First-principles data

PW6B95-D3(BJ)//ωB97X-D3(BJ) run on the gas-phase silylation Al(CH3)2Cl + SiH2Cl2 → Al(SiHCl2)(CH3)Cl + CH4 (remark: not checked against measurements) finished: enthalpy of reaction at 298 K = -4.7 kJ/mol
CCSD(T)//PBE0-D3(BJ) run on gas-phase reaction S(NEtMe)2 → SH(NEtMe) + MeN=CHMe (remark: not checked against measurements) finished: reaction enthalpy at 298 K = 34.0 kJ/mol
optB88-vdW//PBE0-D3(BJ) run on gas-phase reaction Al(CH3CH(CH3)O)Cl2 → Al(CH3CHO)Cl2 + CH3 (remark: not checked against measurements) finished: reaction enthalpy at 298 K = 343.4 kJ/mol
PBE0-D3(BJ) run on the gas-phase reaction Sn(hfac)2 + H2O → Sn(OH)(hfac) + Hhfac, hfac: hexafluoroacetylacetonato (remark: not checked against measurements) finished: reaction enthalpy at 298 K = 55.1 kJ/mol, reaction entropy at a temperature of 298 K and a pressure of 1 bar = 53 J/(mol K)